Simulation summary

With r2SCAN+U, we obtain for monoclinic MgMn₂Ge₄O₁₂ (C2) an average Bader volume per Mg atom of 5.2 Å3, an average Bader volume per Mn atom of 8.1 Å3, an average Bader volume per Ge atom of 7.6 Å3 and an average Bader volume per O atom of 14.6 Å3.
Calculations on Hf2N2S (P63/mmc) with DFT (r2SCAN) yield a calculated minimum direct band gap of 2.34 eV and a calculated E_gap with SO coupling of 1.19 eV.
Calculations on monoclinic KPuCl₅ (C2/c) with r2SCAN+U yield an energy separation between the spin-up and spin-down valence band maxima of 0.34 eV and a spin splitting between the conduction band edges of 1.04 eV.
Calculations on Ba6Ru3O14 (P3) with hybrid DFT (HSE06) yield a me* of 24.00 m_e.
With DFT (r2SCAN), we obtain for cubic SrMnAl₃ (Pm-3m) an interband imaginary permittivity ε″ at 0.5 eV of 14, an interband imaginary permittivity ε″ at 0.75 eV of 9.6, an interband imaginary permittivity ε″ at 1 eV of 18, an interband imaginary permittivity ε″ at 1.25 eV of 13, an interband imaginary permittivity ε″ at 1.5 eV of 14 and an interband imaginary permittivity ε″ at 2 eV of 14.
With DFT (r2SCAN), we obtain for PdAgAu (C2/m) a Pd 4d projected DOS at the Fermi level (states/eV per Pd atom) of 0.39, an Ag 4d projected DOS at the Fermi level (states/eV per Ag atom) of 0.036 and an Au 5d projected DOS at the Fermi level (states/eV per Au atom) of 0.080.
With DFT (r2SCAN), we obtain for hexagonal ZrCu₂Zn₃ (P6₃/mmc) an interband imaginary permittivity ε″ at 3 eV of 16 and an interband imaginary permittivity ε″ at 5 eV of 11.
Calculations on tetragonal Mg₅Zr (P4/mmm) with DFT (r2SCAN) yield a shortest Mg–Mg distance of 3.12 angstrom and a Mg–Zr nearest-neighbor distance of 3.15 angstrom.
Calculations on tetragonal MnPd₁₄Al (P4/mmm) with DFT (r2SCAN) yield an E_f of -0.3 eV atom⁻¹.
With DFT (r2SCAN), we obtain for rhombohedral Mg₂Ir₃Ge (R-3m) an unscreened intraband plasma energy of 3.63 eV, a smallest principal Drude plasma energy ħω_p of 2.98 eV, a lowest bulk plasmon energy of 19.39 eV, a plasmonic quality factor −ε1/ε2 at 633 nm of 0.08, an opaque-surface solar absorptance α_sol of 38 % and a visible transmittance T_vis at a film thickness of 10 nm of 18 %.
With DFT (r2SCAN), we obtain for rhombohedral TiSbS₂ (R-3m) a DOS at EF with SOC of 0.47 per eV per atom.
With r2SCAN+rVV10, we obtain for orthorhombic Ca₆P₃O (Cmc2₁) a N(EF) of 0.30 per eV per atom.
Calculations on orthorhombic V₆Mo₅Sb (Immm) with DFT (r2SCAN) yield a per-atom electron population of the occupied V(3d) states of 3.9, an occupied V 3d band center relative to the Fermi level of -1.81 eV, a per-atom electron population of the occupied Mo(4d) states of 5.4, an occupied Mo 4d band center relative to the Fermi level of -2.29 eV, a per-atom electron population of the occupied Sb(5s) states of 1.4 and an occupied Sb 5s band center relative to the Fermi level of -11.18 eV.
With DFT (r2SCAN), we obtain for La3NiInS7 (P63) an elastic stiffness C11 of 95.9 GPa, an elastic stiffness C12 of 30.8 GPa, an elastic stiffness C13 of 42.3 GPa, an elastic stiffness C33 of 79.1 GPa and an elastic stiffness C44 of 28.5 GPa.
With r2SCAN shifted to the HSE06 gap, we obtain for Na2ThPuN4 (P2/m) a long-wavelength refractive index of 2.97, an ε∞ of 8.82, a long-wavelength birefringence of 1.311, a 589 nm birefringence of 2.643, a direct absorption onset at α = 1 μm⁻¹ of 1.59 eV and a calculated blueshift of the absorption onset from the bandgap of 0.19 eV.
With r2SCAN+rVV10, we obtain for orthorhombic Cs₂GeSiTe₄ (Fddd) a per-atom electron population of the occupied Te(5s) states of 1.8, a centre of gravity of the occupied Te 5s states with respect to the top of the valence band of -10.89 eV, a per-atom electron population of the occupied Te(5p) states of 4.5 and a centre of gravity of the occupied Te 5p states with respect to the top of the valence band of -2.37 eV.